2H-WS2, interstitial Zn by r²SCAN+rVV10 with HSE06 band edges (remark: a lower state may be missing; such peaks were too low in GaN) -> PL peak position for radiative hole capture by the 0 charge state 0.84 eV
fluorinated α-Al2O3(0001), with 10.2 F per nm², reaction Al* + 3 F* + 2 HCOOH(g) → Al vacancy + AlF(HCOO)2(g) + 2 HF(g) at a top Al atom (originally bonded to 3 F and 3 O), in a rebuilt form of the surface, 1.37 nm² cell by HSE06-D3(BJ)//r²SCAN+rVV10 (remark: r2SCAN+rVV10 missed its lab check on which materials etch; the starting site has a lower form; the surface has many rebuilt forms, and lower ones may exist) -> total reaction energy per atom removed 4.32 eV
gas-phase reaction Mo((CH3)3CN)2(N(CH3)2)2 → Mo((CH3)3CN)2(CH3NCH2) + HN(CH3)2 by rev-vdW-DF2//PBE0-D3(BJ) (remark: not checked against measurements) -> 298 K enthalpy of reaction 211.0 kJ/mol
CoSi [P2_13], interstitial C, in equilibrium with CH4 and H2 at 1 bar each, compound phases excluded by r²SCAN+rVV10 on rescaled r²SCAN geometries (remark: not checked against measurements) -> common logarithm of the equilibrium C-to-host atom ratio in solid solution at 100 °C -66.3, common logarithm of the equilibrium C-to-host atom ratio in solid solution at 400 °C -34.4, common logarithm of the equilibrium C-to-host atom ratio in solid solution at 800 °C -19.4